compound & system & method & remark & result \\
\hline
otherwise clean GaAs(001)-β2(2×4) surface & reaction H2(g) + CH3* → H* + CH4(g) (exchange with a surface group; the molecule's H atom bonds to the surface group's C atom, and the rest of the molecule stays on the surface) at a surface Ga atom at the trench's edge, a neighbouring As bears H, 2.55 nm² cell & r2SCAN+rVV10 & not checked against measurements & reactant adsorption energy (negative if bound) -0.09 eV; reaction energy after desorption of the gaseous product, relative to the separated reactants -0.27 eV; reaction energy to the adsorbed product state, referenced to the separated reactants, before desorption -0.49 eV; E$_{des}$ (product) 0.22 eV \\
Si(111) with every top Si atom bearing a single H & etch step Cl2(g) → Cl (on a further Si) + Cl (on a further Si), with the surface's Si-Si and Si-Si and Si-H parted (the first reaction of Cl2 near the Si-Si back bond of (*Si)2SiCl2; once the site has reacted with 1 HCl), 1.15 nm² cell & rev-vdW-DF2//r2SCAN+rVV10 & not checked against measurements & reactant adsorption energy before reaction (negative means binding) -0.26 eV; energy of reaction, separated reactants to product -0.96 eV \\
bare 4H-SiC(11-20) & etch step CH3F(g) → CH3 (on 1 Si) + F (on 1 Si) (CH3F breaking its C-F bond), 1.07 nm² cell & HSE06-D3(BJ)//r2SCAN+rVV10 & not checked against measurements & reactant adsorption energy before reaction (negative means binding) -0.74 eV \\
α-cristobalite SiO2(101) with 4.9 single silanols per nm² & reaction O-SiH(NMe2)2* + H2O2 → O-Si(NMe2)2(OH)* + H2O (oxidant's insertion; following O-H* + SiH(NMe2)3 → O-SiH(NMe2)2* + HNMe2; the grafted Si is bonded to one O of the surface), 1.63 nm² cell & rev-vdW-DF2//r2SCAN+rVV10 & not checked against measurements & reactant adsorption energy (negative if bound) -0.65 eV; reaction energy after desorption of the gaseous product, relative to the separated reactants -4.37 eV; best-site reaction energy including product desorption, from separated reactants to separated products (best of the sites found) -4.45 eV; reaction energy to the adsorbed product state, referenced to the separated reactants, before desorption -5.03 eV; E$_{des}$ (product) 0.66 eV \\
fluorinated monoclinic HfO2(-111), with 18.3 F per nm² & ligand transfer F* + Zn(CH3)2 → CH3* + ZnF(CH3), which hands CH3 to a top Hf atom (originally bonded to 5 F and 3 O), 1.31 nm² cell & r2SCAN+rVV10 & not checked against measurements; the starting site has a lower form; the surface is metastable, as it has a lower form & reactant adsorption energy before reaction (negative means binding) -0.46 eV; ΔE$_r$ from isolated reactants to desorbed products 1.23 eV; reaction energy to the adsorbed products, referenced to the separated reactants, excluding desorption -0.41 eV; reaction energy of the product desorption step 1.63 eV \\
β-Si$_3$N$_4$(0001) with OH and NH coverages of 6.0 and 6.0 nm⁻² & etch step (*N)2(*NH)SiF + HF(g) → (*N)(*NH)SiF2 + *NH (HF breaking the Si-N back bond (to *N)), 1.50 nm² cell & HSE06-D3(BJ)//r2SCAN+rVV10 & not checked against measurements; the surface is metastable, as it has a lower form & E$_{ads}$ of the reactant (negative if bound) -0.48 eV; relative energy of the product (separated reactants = 0) 0.27 eV; relative energy of the product at the best site found (separated reactants as zero) -0.10 eV \\
Mo(110), with half a layer of O in threefold hollows (2×1) & etch step HF(g) → F (on 2 Mo) + H (on 1 O) (HF splitting its H-F bond, starting over Mo and O), 1.12 nm² cell & r2SCAN+rVV10 & not checked against measurements & reactant adsorption energy before reaction (negative means binding) -0.51 eV; energy of reaction, separated reactants to product -1.07 eV \\
(100)-(2×1) Si$_{0.5}$Ge$_{0.5}$ with one H on each dimer atom & etch step (*Ge)2SiF2 + HF(g) → (*Ge)SiF3 + *GeH (HF breaking the Si-Ge back bond; once the site has reacted with 1 HF), at a site where one Si atom starts bonded to F at 1.60, F at 1.60, Ge at 2.37, Ge at 2.37 Å, 1.22 nm² cell & RPBE//r2SCAN+rVV10 & not checked against measurements; one random arrangement of the alloy & reactant adsorption energy before reaction (negative means binding) 0.03 eV; energy of reaction, separated reactants to product -0.64 eV \\
wurtzite ZnO(0001) with a bridging hydroxyl coverage of 5.6 OH/nm² & reaction OH* + EtSH → SEt* + H2O (surface group's replacement), 1.08 nm² cell & HSE06-D3(BJ)//r2SCAN+rVV10 & not checked against measurements; the polar slab has an unscreened field & reactant adsorption energy (negative if bound) -0.71 eV \\
monoclinic ZrO$_2$($\bar{1}$11) ALD starting surface with 4.5 bridging hydroxyls (OH) per nm² & reaction O-Zr(C5H5)(NMe2)2* + H2O → O-Zr(C5H5)(NMe2)(OH)* + HNMe2 (co-reactant's ligand exchange; following O-H* + ZrCp(NMe2)3 → O-Zr(C5H5)(NMe2)2* + HNMe2; the grafted Zr is bonded to two O of the surface), 1.33 nm² cell & r2SCAN+rVV10 & not checked against measurements & reactant adsorption energy (negative if bound) -1.18 eV; reaction energy after desorption of the gaseous product, relative to the separated reactants -1.08 eV; reaction energy to the adsorbed product state, referenced to the separated reactants, before desorption -0.31 eV \\
hydrogen-passivated germanium (111) surface & reaction SiH2Cl2(g) + H* → SiHCl2* + H2(g) (exchange with a surface group; the two bonds swap partners) at a surface Ge atom, 1.25 nm² cell & rev-vdW-DF2//r2SCAN+rVV10 & not checked against measurements & reactant adsorption energy (negative if bound) -0.20 eV; reaction energy after desorption of the gaseous product, relative to the separated reactants -0.43 eV; reaction energy to the adsorbed product state, referenced to the separated reactants, before desorption -0.47 eV; E$_{des}$ (product) 0.04 eV \\
HfF4(100) & ligand transfer F* + BBr3 → Br* + BFBr2, which hands Br to a top Hf atom (originally bonded to 6 F), 1.52 nm² cell & RPBE//r2SCAN+rVV10 & not checked against measurements & reactant adsorption energy before reaction (negative means binding) 0.81 eV; ΔE$_r$ from isolated reactants to desorbed products -0.21 eV; reaction energy to the adsorbed products, referenced to the separated reactants, excluding desorption 0.68 eV; reaction energy of the product desorption step -0.89 eV \\
β-ZrF$_4$(100) surface & ligand transfer F* + SiCl(CH3)3 → Cl* + SiF(CH3)3, which hands Cl to a top Zr atom (originally bonded to 6 F), 1.54 nm² cell & r2SCAN+rVV10 & not checked against measurements & reactant adsorption energy before reaction (negative means binding) -1.05 eV; ΔE$_r$ from isolated reactants to desorbed products -0.14 eV; reaction energy to the adsorbed products, referenced to the separated reactants, excluding desorption -1.02 eV; reaction energy of the product desorption step 0.88 eV \\
(010) YF$_3$ & ligand transfer F* + Hhfac → hfac* + HF, which hands hfac to a top Y atom (originally bonded to 8 F), 1.66 nm² cell & r2SCAN+rVV10 & not checked against measurements & reactant adsorption energy before reaction (negative means binding) -1.27 eV; reaction energy to the adsorbed products, referenced to the separated reactants, excluding desorption -0.70 eV; ΔE$_{rxn}$ (separated reactants → separated products, lowest-energy surface configuration found) -0.30 eV \\
hydroxylated α-Al$_2$O$_3$(0001) with 15.3 bridging OH/nm² & reaction O-H* + B2H6 → O-B2H5* + H2 (first ligand exchange), 1.37 nm² cell & rev-vdW-DF2//r2SCAN+rVV10 & not checked against measurements & reactant adsorption energy (negative if bound) -0.38 eV; best-site reaction energy including product desorption, from separated reactants to separated products (best of the sites found) -0.95 eV \\
fluorinated β-Ga$_2$O$_3$ (010) surface with an F coverage of 11.6 nm⁻² & ligand transfer F* + AlCl(CH3)2 → CH3* + AlFCl(CH3), which hands CH3 to a top Ga atom (originally bonded to 3 F and 2 O), 1.37 nm² cell & RPBE//r2SCAN+rVV10 & not checked against measurements; the surface is metastable, as it has a lower form & reactant adsorption energy before reaction (negative means binding) -0.74 eV; ΔE$_r$ from isolated reactants to desorbed products -1.32 eV; reaction energy to the adsorbed products, referenced to the separated reactants, excluding desorption -0.91 eV; reaction energy of the product desorption step -0.41 eV \\